r2SCAN+rVV10//rev-vdW-DF2 predicts that Al(C2H5)3 on Al-terminated Al3Ta(110) (remark: the same calculation in rev-vdW-DF2 missed its lab check on binding energies; some starts fell apart, so it may be short-lived) has a Gibbs adsorption energy within the harmonic approximation at 200 °C and 10 Pa of -0.13 eV, a Gibbs adsorption energy within the harmonic approximation at 300 °C and 10 Pa of 0.17 eV and a Gibbs adsorption energy within the harmonic approximation at 400 °C and 10 Pa of 0.47 eV.
RPBE//rev-vdW-DF2 gives SiF2 on a NiSi(010) surface terminated by both Ni and Si atoms (indexed with b < a < c) (remark: the same calculation in rev-vdW-DF2 missed its lab check on binding energies; some starts fell apart, so it may be short-lived) a Gibbs adsorption energy within the harmonic approximation at 200 °C and 10 Pa of -0.45 eV, a Gibbs adsorption energy within the harmonic approximation at 300 °C and 10 Pa of -0.19 eV and a Gibbs adsorption energy within the harmonic approximation at 400 °C and 10 Pa of 0.06 eV.
RPBE//rev-vdW-DF2 gives TiI4 on Al-terminated Al3Ti(110) (remark: the same calculation in rev-vdW-DF2 missed its lab check on binding energies) a Gibbs adsorption energy within the harmonic approximation at 200 °C and 10 Pa of 0.34 eV, a Gibbs adsorption energy within the harmonic approximation at 300 °C and 10 Pa of 0.61 eV and a Gibbs adsorption energy within the harmonic approximation at 400 °C and 10 Pa of 0.89 eV.
optB88-vdW//rev-vdW-DF2 predicts that Mo(111) with adsorbed CH3NCH2 (remark: the same calculation in rev-vdW-DF2 missed its lab check on binding energies) has a Gibbs adsorption energy within the harmonic approximation at 200 °C and 10 Pa of -0.99 eV, a Gibbs adsorption energy within the harmonic approximation at 300 °C and 10 Pa of -0.72 eV and a Gibbs adsorption energy within the harmonic approximation at 400 °C and 10 Pa of -0.46 eV.
optB88-vdW//rev-vdW-DF2 gives cyclo[CH2CH2CH2CH2CH2] adsorbed on Si-terminated C54-TiSi2(111) (remark: the same calculation in rev-vdW-DF2 missed its lab check on binding energies) a Gibbs adsorption energy within the harmonic approximation at 200 °C and 10 Pa of 0.65 eV, a Gibbs adsorption energy within the harmonic approximation at 300 °C and 10 Pa of 0.87 eV and a Gibbs adsorption energy within the harmonic approximation at 400 °C and 10 Pa of 1.10 eV.
rev-vdW-DF2 gives CH3CCH(ads) on the mixed Mo–Si termination of tetragonal MoSi2(110) (remark: this method missed its lab check on binding energies) a Gibbs adsorption energy within the harmonic approximation at 200 °C and 10 Pa of -1.59 eV, a Gibbs adsorption energy within the harmonic approximation at 300 °C and 10 Pa of -1.31 eV and a Gibbs adsorption energy within the harmonic approximation at 400 °C and 10 Pa of -1.04 eV.
rev-vdW-DF2 gives Rh(111) with adsorbed CH3I (remark: this method missed its lab check on binding energies) a Gibbs adsorption energy within the harmonic approximation at 200 °C and 10 Pa of -0.08 eV, a Gibbs adsorption energy within the harmonic approximation at 300 °C and 10 Pa of 0.14 eV and a Gibbs adsorption energy within the harmonic approximation at 400 °C and 10 Pa of 0.35 eV.
rev-vdW-DF2 gives CH2CHCHCH2 adsorbed on Ir(211) (remark: this method missed its lab check on binding energies) a Gibbs adsorption energy within the harmonic approximation at 200 °C and 10 Pa of -2.01 eV, a Gibbs adsorption energy within the harmonic approximation at 300 °C and 10 Pa of -1.73 eV and a Gibbs adsorption energy within the harmonic approximation at 400 °C and 10 Pa of -1.45 eV.
rev-vdW-DF2 predicts that SiCl3CH2CHCH2* on the Ni-terminated δ-Ni2Si(100) surface (axes b < a < c) (remark: this method missed its lab check on binding energies) has a Gibbs adsorption energy within the harmonic approximation at 200 °C and 10 Pa of -0.26 eV, a Gibbs adsorption energy within the harmonic approximation at 300 °C and 10 Pa of 0.04 eV and a Gibbs adsorption energy within the harmonic approximation at 400 °C and 10 Pa of 0.33 eV.
optB88-vdW//rev-vdW-DF2 gives AlH2F* on Al/Co-terminated CoAl(110) (remark: the same calculation in rev-vdW-DF2 missed its lab check on binding energies) a Gibbs adsorption energy within the harmonic approximation at 200 °C and 10 Pa of -2.07 eV, a Gibbs adsorption energy within the harmonic approximation at 300 °C and 10 Pa of -1.83 eV and a Gibbs adsorption energy within the harmonic approximation at 400 °C and 10 Pa of -1.60 eV.
RPBE//rev-vdW-DF2 gives AlH2(Me-amd) adsorbed on Al/Rh-terminated RhAl(110) (Me-amd: N,N'-dimethylacetamidinate) (remark: the same calculation in rev-vdW-DF2 missed its lab check on binding energies) a Gibbs adsorption energy within the harmonic approximation at 200 °C and 10 Pa of -1.19 eV, a Gibbs adsorption energy within the harmonic approximation at 300 °C and 10 Pa of -0.92 eV and a Gibbs adsorption energy within the harmonic approximation at 400 °C and 10 Pa of -0.66 eV.
optB88-vdW//rev-vdW-DF2 gives TaI4 adsorbed on the N-terminated (10-11) surface of ε-TaN (remark: the same calculation in rev-vdW-DF2 missed its lab check on binding energies; some starts fell apart, so it may be short-lived) a Gibbs adsorption energy within the harmonic approximation at 200 °C and 10 Pa of -4.02 eV, a Gibbs adsorption energy within the harmonic approximation at 300 °C and 10 Pa of -3.73 eV and a Gibbs adsorption energy within the harmonic approximation at 400 °C and 10 Pa of -3.44 eV.